We ran vdW-DF-cx on Hf2Zr4TiN7 (space group Cm) and found that its D(E) averaged from about 0.4 eV below to about 0.4 eV above E_F is 0.338 states/eV per atom.
When MgTiPdIn (space group P4mm) is calculated with DFT-r2SCAN, the D(E) averaged from about 0.4 eV below to about 0.4 eV above E_F is 0.735 states/eV per atom.
We ran r²SCAN+D3(BJ) on the neutral Hf self-interstitial (Hf_i) in HfSeTe (space group C2/m) (supercell size: 36 atoms) and found that its D(E) averaged from about 0.4 eV below to about 0.4 eV above E_F is 0.313 states/eV per atom.
When N substituting for B in Mg2Rh5B4 (space group Fmmm) (25% N) is calculated with mBEEF, the D(E) averaged from about 0.4 eV below to about 0.4 eV above E_F is 0.321 states/eV per atom.
When a neutral La-on-Ga antisite (4-fold site) in La2Ir4CuGa3 (space group P-4m2) (30-atom cell) is calculated with N12, the D(E) averaged from about 0.4 eV below to about 0.4 eV above E_F is 0.436 states/eV per atom.
When a neutral Te interstitial in HfZr3Se6Te2 (space group P3m1) (36-atom cell) is calculated with rVV10, the D(E) averaged from about 0.4 eV below to about 0.4 eV above E_F is 0.319 states/eV per atom.
When In5CP2N2 (space group C2/m) is calculated with DFT (LDA), the D(E) averaged from about 0.4 eV below to about 0.4 eV above E_F is 0.427 states/eV per atom.
When Te substituting for As in NiAs-type AlAs (space group P63/mmc) (1 in 18) is calculated with DFT-HSE06 (remark: doubtful), the D(E) averaged from about 0.4 eV below to about 0.4 eV above E_F is 0.090 states/eV per atom.
When a substitutional Al impurity at the Ga site (AlGa) (next to 8 Ga and 4 Hf) in ordered Hf0.5Zr0.5Ga3 (space group P4/mmm) (1/24 substitution) is calculated with BEEF-vdW, the D(E) averaged from about 0.4 eV below to about 0.4 eV above E_F is 0.402 states/eV per atom.
When Sn substituting for Ta in 2H-TaS2 (space group P63/mmc) (1 in 8) is calculated with r²SCAN-L (remark: doubtful: the cells may differ in a second way, such as a distortion that only some of them made, so their differences needn't come from the stated change), the D(E) averaged from about 0.4 eV below to about 0.4 eV above E_F is 0.490 states/eV per atom.
We ran DFT-HSE06 on Ta7Mo (space group P2/m) and found that its D(E) averaged from about 0.4 eV below to about 0.4 eV above E_F is 0.938 states/eV per atom.
When AuCu4Mg4 intermetallic (space group I4/mmm) is calculated with WC, the D(E) averaged from about 0.4 eV below to about 0.4 eV above E_F is 0.303 states/eV per atom.
We ran r²SCAN+rVV10 on a substitutional Cr impurity at the vanadium site (Cr_V) (6-fold site) in hafnium niobium vanadium oxide HfNbV2O8 (space group Cm) (1/6 substitution) and found that its D(E) averaged from about 0.4 eV below to about 0.4 eV above E_F is 0.094 states/eV per atom, its spin polarization P close to the Fermi level is 99.96 %, its net spin magnetization integrated over the cell is 10 μB and its highest spin magnetic moment among all atomic sites is 2.476 μB.
We ran v2-sregTM on a substitutional Hg impurity at the Al site (HgAl) (next to 5 Al, 2 Rh and 2 Ti) in Ti2RhCuAl8 intermetallic (space group P4/mmm) (1/16 substitution) and found that its D(E) averaged from about 0.4 eV below to about 0.4 eV above E_F is 0.524 states/eV per atom.
We ran DFT-r2SCAN on CeMo2CSi2 (space group P4/mmm) and found that its D(E) averaged from about 0.4 eV below to about 0.4 eV above E_F is 1.184 states/eV per atom.
When Ag8Sn intermetallic (space group I4/mmm) is calculated with OFR2, the D(E) averaged from about 0.4 eV below to about 0.4 eV above E_F is 0.275 states/eV per atom.
We ran DFT-r2SCAN on a neutral vacant Au site (VAu) in GdAu2In intermetallic (space group Fm-3m) (supercell size: 32 atoms) and found that its D(E) averaged from about 0.4 eV below to about 0.4 eV above E_F is 0.409 states/eV per atom, its spin polarization P close to the Fermi level is -11.40 %, its net spin magnetization integrated over the cell is 57.58 μB and its highest spin magnetic moment among all atomic sites is 6.831 μB.
We ran r²SCAN+SOC on CaPtGa intermetallic (space group P-6m2) and found that its D(E) averaged from about 0.4 eV below to about 0.4 eV above E_F is 0.524 states/eV per atom.
We ran HISS on a substitutional Zn impurity at the Mn site (ZnMn) in zirconium manganese germanide ZrMnGe2 (space group P4/nmm) (1/8 substitution) and found that its D(E) averaged from about 0.4 eV below to about 0.4 eV above E_F is 0.262 states/eV per atom, its spin polarization P close to the Fermi level is -10.46 %, its net spin magnetization integrated over the cell is 28.69 μB and its highest spin magnetic moment among all atomic sites is 4.280 μB.
When Ta2CN (space group Cmc2_1) is calculated with DFT-HSE06, the D(E) averaged from about 0.4 eV below to about 0.4 eV above E_F is 0.426 states/eV per atom.
When a neutral In vacancy (site 3 of 5) in In5AlN5As (space group P1) (24-atom cell) is calculated with DFT-PBEsol (remark: doubtful: a missing or small moment may come from starting with too little spin, or none), the D(E) averaged from about 0.4 eV below to about 0.4 eV above E_F is 0.327 states/eV per atom.
When the neutral H interstitial (H_i) in Nb5SiAs2 (space group C2/c) (supercell size: 32 atoms) is calculated with optB88-vdW, the D(E) averaged from about 0.4 eV below to about 0.4 eV above E_F is 0.554 states/eV per atom.
We ran DFT-HSE06 on Nb2FePd intermetallic (space group P4/mmm) and found that its D(E) averaged from about 0.4 eV below to about 0.4 eV above E_F is 0.716 states/eV per atom.
When Ta6SbAs8P3 (space group Cm) (far pair) is calculated with DFT-HSE06, the D(E) averaged from about 0.4 eV below to about 0.4 eV above E_F is 0.094 states/eV per atom.